First-principles data

Calculations on Cu3Ni2 intermetallic (P-3m1) with LDA yield a density of states within about 0.2 eV of the Fermi energy of 1.163 states/eV per atom.
With SevenNet-0 (machine-learned potential), we obtain for La3Au2Sn4 (C2/m) a formation energy of -0.79 eV per atom.
Calculations on BaCo2Ga2 intermetallic (I4/mmm) with PBEsol yield a crystallographic density D_x of 6.865 g/cm3, an average nearest-neighbor distance of 2.547 angstrom, a cell parameter a of 4.192 angstrom, a unit-cell parameter c of 10.87 angstrom and a mean distance between the gallium site and the 4 closest atoms of 2.330 angstrom.
With HSE06, we obtain for niobium titanium telluride (NbTi2Te6) (C2/m) (remark: doubtful: it includes the strain energy of another functional's geometry) a formation energy of -0.70 eV per atom.